Calculated properties

half-Heusler TiNiSi
functional: PET-OMat-S (machine-learned potential)
longitudinal speed of sound in a polycrystal: 7.088 km/s
transverse speed of sound in a polycrystal: 4.178 km/s
elastic Debye temperature: 565.9 K

germanium-I
functional: LDA
longitudinal speed of sound in a polycrystal: 5.127 km/s
transverse speed of sound in a polycrystal: 3.144 km/s
elastic Debye temperature: 369.5 K
expt.: longitudinal speed of sound = 5.18 km/s (293 K), transverse speed of sound = 3.26 km/s, Debye temperature = 373 K (calorimetric)

In$_{2}$Al$_{3}$GaN$_{6}$ [P1, no. 1]
functional: SevenNet-0 (machine-learned potential)
longitudinal speed of sound in a polycrystal: 7.429 km/s
transverse speed of sound in a polycrystal: 4.084 km/s
elastic Debye temperature: 586.4 K

RbKBa$_{6}$ [P$\bar{6}$m2, no. 187]
functional: PBEsol
longitudinal speed of sound in a polycrystal: 1.901 km/s
transverse speed of sound in a polycrystal: 1.017 km/s
elastic Debye temperature: 85.05 K

SnSi$_{4}$GeC$_{4}$ [Cm, no. 8]
functional: PET-OMAD-S (machine-learned potential)
longitudinal speed of sound in a polycrystal: 8.173 km/s
transverse speed of sound in a polycrystal: 4.870 km/s
elastic Debye temperature: 682.4 K

InGa$_{2}$AlSb$_{2}$As$_{2}$ [Cm, no. 8]
functional: SevenNet-l3i5 (machine-learned potential)
longitudinal speed of sound in a polycrystal: 3.912 km/s
transverse speed of sound in a polycrystal: 2.074 km/s
elastic Debye temperature: 226.7 K

Cu$_{4}$BrCl$_{3}$ [P$\bar{4}$3m, no. 215]
functional: r²SCAN
longitudinal speed of sound in a polycrystal: 3.868 km/s
transverse speed of sound in a polycrystal: 1.485 km/s
elastic Debye temperature: 184.6 K

Sc$_{4}$O$_{3}$Se$_{2}$S [C2, no. 5]
functional: PBE
longitudinal speed of sound in a polycrystal: 6.049 km/s
transverse speed of sound in a polycrystal: 2.889 km/s
elastic Debye temperature: 376.4 K

MgZn$_{2}$CdO$_{4}$ [Pm, no. 6]
functional: PBEsol
longitudinal speed of sound in a polycrystal: 5.599 km/s
transverse speed of sound in a polycrystal: 2.434 km/s
elastic Debye temperature: 349.2 K

HfZr$_{3}$Pt$_{4}$Ge$_{4}$ [P$\bar{4}$3m, no. 215]
functional: PBEsol
longitudinal speed of sound in a polycrystal: 4.743 km/s
transverse speed of sound in a polycrystal: 2.438 km/s
elastic Debye temperature: 303.9 K

Ga4Sb3P [P-43m]
functional: PBE+D3
longitudinal speed of sound in a polycrystal: 4.364 km/s
transverse speed of sound in a polycrystal: 2.569 km/s
elastic Debye temperature: 281.7 K

Cs$_{3}$RbH$_{4}$ [Pm$\bar{3}$m, no. 221]
functional: PBEsol
longitudinal speed of sound in a polycrystal: 2.486 km/s
transverse speed of sound in a polycrystal: 1.509 km/s
elastic Debye temperature: 160.3 K

half-Heusler ScAuSn [F$\bar{4}$3m, no. 216]
functional: PBEsol
longitudinal speed of sound in a polycrystal: 4.309 km/s
transverse speed of sound in a polycrystal: 2.346 km/s
elastic Debye temperature: 277.8 K

cubic indium nitride
functional: AM05
longitudinal speed of sound in a polycrystal: 5.449 km/s
transverse speed of sound in a polycrystal: 2.796 km/s
elastic Debye temperature: 373.6 K
expt.: InN (P63mc): Debye temperature = 660 K (298 K)

MgCdSeS [Cm, no. 8]
functional: PBEsol
longitudinal speed of sound in a polycrystal: 4.287 km/s
transverse speed of sound in a polycrystal: 1.969 km/s
elastic Debye temperature: 225.0 K

In3Al2GaP3As3 [P31m]
functional: PET-OMat-S (machine-learned potential)
longitudinal speed of sound in a polycrystal: 4.876 km/s
transverse speed of sound in a polycrystal: 2.725 km/s
elastic Debye temperature: 308.9 K

Al$_{4}$As$_{3}$P [P$\bar{4}$3m, no. 215]
functional: PET-OMat-S (machine-learned potential)
longitudinal speed of sound in a polycrystal: 6.161 km/s
transverse speed of sound in a polycrystal: 3.524 km/s
elastic Debye temperature: 410.9 K

CoNiCu [P3m1]
functional: PBEsol
longitudinal speed of sound in a polycrystal: 5.952 km/s
transverse speed of sound in a polycrystal: 3.146 km/s
elastic Debye temperature: 475.4 K

SnGeSi$_{14}$ [Cm, no. 8]
functional: PET-OMat-S (machine-learned potential)
longitudinal speed of sound in a polycrystal: 7.323 km/s
transverse speed of sound in a polycrystal: 4.380 km/s
elastic Debye temperature: 519.9 K

AlInGa₂P₃As [#6]
functional: PBEsol
longitudinal speed of sound in a polycrystal: 5.599 km/s
transverse speed of sound in a polycrystal: 3.163 km/s
elastic Debye temperature: 373.4 K

In$_{4}$GaAlN$_{6}$ [Cm, no. 8]
functional: GFN1-xTB (tight binding)
longitudinal speed of sound in a polycrystal: 4.762 km/s
transverse speed of sound in a polycrystal: 2.463 km/s
elastic Debye temperature: 328.9 K

zinc-blende indium arsenide [F$\bar{4}$3m, no. 216]
functional: GFN1-xTB (tight binding)
longitudinal speed of sound in a polycrystal: 3.542 km/s
transverse speed of sound in a polycrystal: 1.548 km/s
elastic Debye temperature: 171.0 K
expt.: longitudinal speed of sound = 4.2 km/s, transverse speed of sound = 2.35 km/s, Debye temperature = 251 K (cubic)

AgTe3 [Im-3m]
functional: PET-OMAD-S (machine-learned potential)
longitudinal speed of sound in a polycrystal: 3.386 km/s
transverse speed of sound in a polycrystal: 1.656 km/s
elastic Debye temperature: 183.7 K

diamond cubic silicon
functional: GFN1-xTB (tight binding)
longitudinal speed of sound in a polycrystal: 8.315 km/s
transverse speed of sound in a polycrystal: 4.707 km/s
elastic Debye temperature: 556.3 K
expt.: longitudinal speed of sound = 8.97 km/s, transverse speed of sound = 5.41 km/s, Debye temperature = 645 K (single crystal, 280 K)